Calculated properties

L12 Ir<sub>3</sub>Ti (No. 221), (111) slab, film thickness 4.4 Å
functional: r2SCAN
calculated band-gap energy: 0.0 eV

As<sub>2</sub>Ni<sub>4</sub>Y (No. 136), (001) slab, film thickness 5.6 Å
functional: SOGGA
remark: doubtful: it includes the strain energy of another functional's geometry
γ<sub>surf</sub>: 1.9 J m⁻²